Compound, Space group, Theory, Remark, ΔEf [eV atom⁻¹], observed
GeTiO4, "F-43m, no. 216", AM05, -, -2.3, -
LiTi2Mn6O13, R-3, PBE+U, -, -2.4, -
cesium potassium chromium fluoride CsK3Cr2F12, "P-4m2, no. 115", PBE+U, -, -3.0, -
intermetallic MoMn, "Pm-3m, no. 221", MACE-MPA-0 (machine-learned potential), -, 0.1, -
Pt8GeSi7, "Pm, no. 6", MACE-MPA-0 (machine-learned potential), -, -0.7, -
lead iron cobalt oxide Pb2FeCoO6, "Fm-3m, no. 225", DFT (LDA), -, -1.3, -
Nb2AsP, "Cc, no. 9", MACE-MPA-0 (machine-learned potential), -, -0.8, -
vanadium molybdenum nitride VMoN2, "P-6m2, no. 187", PET-OMat-S (machine-learned potential), -, -0.9, -
intermetallic TiWNi2, "P4/mmm, no. 123", MACE-MPA-0 (machine-learned potential), -, -0.1, -
Sn2WMoSe8, Imm2, SevenNet-0 (machine-learned potential), doubtful: it includes the strain energy of another functional's geometry, -0.4, -
SnCd6SeTe6, "Cm, no. 8", DFT-r2SCAN, doubtful: it includes the strain energy of another functional's geometry, -0.4, -
lithium chloride LiCl, "F-43m, no. 216", rev-vdW-DF2, -, -2.0, "LiCl (Fm-3m): formation enthalpy = -97.7 kcal/mol (single crystal, 298 K)"